Calculated properties

sapphire (Al<sub>2</sub>O<sub>3</sub>), lanthanum at the aluminum position next to carbon at the aluminum position, charge -2, spin 1/2, about C1 symmetry, nucleus: Al with 3 O at 1.80 to 1.88 Å and 1 C at 2.11 Å, 2.11 Å from the atom with the most spin by HSE (remark: the isotropic part lacks core polarization) -> smallest-magnitude principal component of A(²⁷Al) 22.6 MHz, intermediate-magnitude principal value of the ²⁷Al hyperfine tensor 23.1 MHz, largest-magnitude principal component of A(²⁷Al) 34.4 MHz
MoB-type WB by r²SCAN + Boltzmann transport (remark: this method missed its lab check) -> electron-phonon resistivity at 373 K along [100] 17.6 micro-ohm cm, c-axis phonon-limited resistivity at 373 K 24.4 micro-ohm cm, directionally averaged electron-phonon resistivity at 373 K 19.4 micro-ohm cm
β-Ga<sub>2</sub>O<sub>3</sub> (space group #12), cobalt at the gallium position, Ga sublattice position coordinated by 6 O atoms, mean separation 2.00 Å, total spin magnetization 2 μB (charge state 0), 3 μB (charge state -1), metastable state of the 0 defect by HISS (remark: a lower electronic state was found) -> generalised configuration coordinate offset ΔQ between the 0 and -1 charge states 2.01 amu^½ Å, maximum ionic displacement between the 0 and -1 charge states 0.21 angstrom
reaction W(C6H6)2* → W(cyclo[CCHCHCHCHCH])(C6H6)* + H* on W(110) by r²SCAN+rVV10//rev-vdW-DF2 (remark: this method puts whole depositions too far uphill; an adsorbate's ring lies on the surface, and has nearly left its metal) -> ΔE of reaction with adsorbates at infinite separation -5.17 eV